formula, space group, system, theory, remark, result, experiment
rhombohedral perovskite potassium niobate, -, "vanadium substituting for Nb, x_V = 25%", HSE06, -, lattice parameter a 5.633 angstrom; lattice parameter c 6.954 angstrom; mean dopant–neighbour distance over the 6 closest atoms 1.956 angstrom; volumetric strain based on volume per atom -1.431 %, -
orthorhombic Sc5Co2Te, "Fmmm, no. 69", -, r2SCAN, -, lattice parameter a 9.669 angstrom; b 9.669 angstrom; lattice parameter c 13.61 angstrom, -
triclinic K2MoO3S, "P-1, no. 2", -, HSE06, -, lattice parameter a 6.213 angstrom; b 7.216 angstrom; lattice parameter c 7.765 angstrom, -
rhombohedral BeHgS2, "R3m, no. 160", "Al_Hg center, 1 out of 13", r2SCAN, -, lattice parameter a 3.733 angstrom; lattice parameter c 19.35 angstrom; mean dopant–neighbour distance over the 4 closest atoms 2.263 angstrom; volumetric strain based on volume per atom -0.900 %, -
hexagonal TiCo3, "P63/mmc, no. 194", -, r2SCAN, doubtful, lattice parameter a 5.070 angstrom; lattice parameter c 8.308 angstrom; mass density 8.068 g/cm^3; mean NN distance 2.499 angstrom; smallest interatomic separation 2.447 angstrom, -
tetragonal CoNi3Al4, "P4/mmm, no. 123", -, r2SCAN, -, lattice parameter a 5.692 angstrom; lattice parameter c 2.891 angstrom, -
hexagonal Sc3Ga4Ge2, "P-62m, no. 189", -, r2SCAN, -, lattice parameter a 6.896 angstrom; lattice parameter c 3.898 angstrom; mass density 5.782 g/cm^3; mean NN distance 2.616 angstrom; smallest interatomic separation 2.570 angstrom, -
monoclinic La7RuPt4, "Cm, no. 8", "Ni_Pt center (site 4 of 4), 1 out of 12", r2SCAN, -, lattice parameter a 13.84 angstrom; b 4.138 angstrom; lattice parameter c 12.59 angstrom; mean dopant–neighbour distance over the 6 closest atoms 2.903 angstrom; volumetric strain based on volume per atom -0.750 %, -
W, Pm-3n, -, PBEsol, -, lattice parameter a 5.032 angstrom, a = 5.048 Å (β)
Ag6Sn5, C2/m, -, r2SCAN, -, lattice parameter a 7.163 angstrom; b 11.89 angstrom; lattice parameter c 5.923 angstrom, -
triclinic Pd13Ni2, "P-1, no. 2", -, r2SCAN, -, lattice parameter a 4.741 angstrom; b 6.706 angstrom; lattice parameter c 7.263 angstrom; mass density 11.43 g/cm^3; mean NN distance 2.684 angstrom; smallest interatomic separation 2.636 angstrom, -
tetragonal V3P, "I-4, no. 82", -, r2SCAN, -, lattice parameter a 9.306 angstrom; lattice parameter c 4.703 angstrom; mass density 5.995 g/cm^3; mean NN distance 2.350 angstrom; smallest interatomic separation 2.307 angstrom, -
cubic Y2Sc6O, "Fm-3m, no. 225", "N_O center, 1 out of 4", r2SCAN, -, lattice parameter a 9.488 angstrom; mean dopant–neighbour distance over the 6 closest atoms 2.236 angstrom; volumetric strain based on volume per atom 0.330 %, -
monoclinic OsTeSe, "P2/m, no. 10", -, r2SCAN, -, lattice parameter a 5.153 angstrom; b 3.954 angstrom; lattice parameter c 6.235 angstrom; mass density 10.39 g/cm^3; mean NN distance 2.543 angstrom; average distance from Os to its 6 nearest neighbors 2.567 angstrom, -
tetragonal ordered Cd0.25Hg0.5Zn0.25Te, "P-42m, no. 111", "Ga_Zn center, 1 out of 4", r2SCAN, -, lattice parameter a 6.470 angstrom; lattice parameter c 6.483 angstrom; mean dopant–neighbour distance over the 4 closest atoms 2.691 angstrom; volumetric strain based on volume per atom 1.130 %, -
tetragonal PdIn4, "P4/nbm, no. 125", -, PBEsol, -, lattice parameter a 6.281 angstrom; lattice parameter c 5.796 angstrom; mass density 8.217 g/cm^3; mean NN distance 2.761 angstrom; smallest interatomic separation 2.761 angstrom, -